DFT results

* cubic dicopper oxide [Pn3̄m], -1.2% equibiaxial strain in (001): PBEsol lowest optical-branch frequency at the BZ center (negative for an imaginary mode) 65.68 cm⁻¹
* Sn2Si3 [C2/m], +2.4% shear strain between [001] and [010]: r²SCAN calculated band gap 0.38 eV